DFT results

Task: estimate the DFT (r2SCAN) result for GaBiO3 (space group No. 62) (remark: has imaginary modes).
Answer: minimum phonon frequency (negative if imaginary) -58 cm-1 and highest phonon frequency ω_max 654 cm-1

Task: estimate the DFT (r2SCAN) result for AgPS3 (space group No. 12).
Answer: most intense Raman peak 418 cm-1, percentage contribution of the strongest mode to the total integrated Raman intensity 44, absolute Raman efficiency of the dominant peak 3900 ×10⁻⁹ per cm per sr, Raman efficiency (total) 8900 ×10⁻⁹ per cm per sr and directionally averaged high-frequency permittivity 5.71

Q: What does PBEsol on HSE06 bands+SOC give for holes in the valence band of chalcopyrite CdSiP2 (remark: The power factor isn't converged with the carriers' mesh of wavevectors)?
A: The conductivity effective mass along a at 300 K is 0.58 m_e and the conductivity effective mass along the c axis at 300 K is 0.32 m_e.

Q: What does r2SCAN+rVV10 give for Zn2Ba3P4 (space group No. 12) (T/K = 600)?
A: The intragranular κ_lat along the a axis (grain size 100 nm) is 0.86 W/m-K, the phonon thermal conductivity in the b direction inside one 100 nm grain is 1.1 W/m-K and the lattice thermal conductivity along the c axis within a single 100 nm grain is 0.79 W/m-K.

Q: What does DFT (r2SCAN) give for Gd2S3 (space group Pnma) (at 300 K)?
A: The κ_lat (a axis) is 2.1 W/m-K, the lattice thermal conductivity along the b axis is 3.8 W/m-K and the κ_ph ∥ c is 1.7 W/m-K.

Q: What does DFT (r2SCAN) give for Lu2O3 (space group No. 167)?
A: The mean Lu on-site force constant is 255 N/m and the mean O on-site force constant is 175 N/m.

Q: What does HSE06+SOC give for conduction-band electrons in CuAgO2 (space group No. 12)?
A: The Seebeck coefficient at 300 K and a carrier concentration of 1e+18 cm⁻³ is -668 μV/K, the Seebeck coefficient at 300 K and a carrier concentration of 1e+19 cm⁻³ is -470 μV/K, the Seebeck coefficient at 300 K and a carrier concentration of 1e+20 cm⁻³ is -273 μV/K and the Seebeck coefficient at 300 K and a carrier concentration of 1e+21 cm⁻³ is -91 μV/K.

Q: What does DFT (r2SCAN) give for VCu3Ba2S6 (space group No. 15)?
A: The ε_∞ is 7.98, the ε_0 − ε_∞ is 10.3, the RI is 2.83, the linear birefringence is 0.305, the reflectance R (hν < E_g) is 0.228 and the electronic polarisability is 44.0 Å³ per formula unit.

Q: What does DFT (r2SCAN) give for PN2H (space group No. 19) (remark: signs depend on the cell's orientation)?
A: The r41 (ionic) is 1.46 pm/V, the r63 (ionic) is 0.57 pm/V and the r52 (ionic) is 0.51 pm/V.

Q: What does r2SCAN+SOC give for conduction-band electrons in WO3 (space group No. 204) (remark: The undoped crystal's own electrons and holes change the coefficient by 10 μV/K or more up to 10¹⁸ per cm³ at 900 K, and the second set's often at heavier doping and lower temperature too. Those values hang on the gap, and on giving electrons and holes the same relaxation time. r2SCAN usually makes a gap too narrow. HSE06 gives these bands a gap of 1.89 eV)?
A: The Seebeck coefficient at 600 K and a carrier concentration of 1e+18 cm⁻³ is -571 μV/K, the Seebeck coefficient at 600 K and a carrier concentration of 1e+19 cm⁻³ is -377 μV/K, the Seebeck coefficient at 600 K and a carrier concentration of 1e+20 cm⁻³ is -212 μV/K and the Seebeck coefficient at 600 K and a carrier concentration of 1e+21 cm⁻³ is -81 μV/K.

Task: estimate the HSE06+SOC result for electrons in Li2PtF6 (space group P42/mnm).
Answer: (S²σ/τ)_max at T = 300 K 34 ×10¹⁰ W/(m K² s), (S²σ/τ)_max at T = 600 K 36 ×10¹⁰ W/(m K² s) and (S²σ/τ)_max at T = 900 K 33 ×10¹⁰ W/(m K² s)

Q: What does HSE06+SOC give for conduction-band electrons in K2NiF4-type PbBa2O4?
A: The Seebeck coefficient at 300 K and a carrier concentration of 1e+18 cm⁻³ is -384 μV/K, the Seebeck coefficient at 300 K and a carrier concentration of 1e+19 cm⁻³ is -195 μV/K and the Seebeck coefficient at 300 K and a carrier concentration of 1e+20 cm⁻³ is -61 μV/K.